Calculated properties

Q: What does r²SCAN give for a vacancy of Zn next to a vacancy of Zn in InGaZnO4 (space group P2/m) (an ordered alloy) (remark: v_Zn–v_Zn(0) can rearrange into a lower defect; v_Zn–v_Zn can rearrange into a lower defect)?
A: The trap level Et − Ev (0/−) is 0.64 eV.

Q: What does r²SCAN+rVV10 with HSE06 band edges give for a V_Sb center in ordered In0.2Al0.8Sb (space group Imm2, orthorhombic) (site 2b, x/a = 0, y/b = 0.5, z/c = 0.22) (remark: further charges may be stable)?
A: The trap level Et − Ev (+/−) is 0.56 eV, the trap depth Ec − Et (+/−) is 1.04 eV, the trap level Et − Ev (−/2−) is 1.28 eV, the trap depth Ec − Et (−/2−) is 0.32 eV, the trap level Et − Ev (2−/3−) is 1.29 eV and the trap depth Ec − Et (2−/3−) is 0.31 eV.

Q: What does PBE0 give for Ba_Hf-Nb_Hf in monoclinic HfO2 (space group P21/c, monoclinic) (remark: the host may rearrange around Ba_Hf–Nb_Hf(+1))?
A: The trap level Et − Ev (+/−) is 1.77 eV.

Task: estimate the HSE06 result for a Nb_Hf center in F1 Hf1 K1 S2 (space group P21/m, monoclinic).
Answer: trap level Et − Ev (+/0) 1.52 eV, trap depth Ec − Et (+/0) 1.23 eV, trap level Et − Ev (0/−) 2.43 eV and trap depth Ec − Et (0/−) 0.32 eV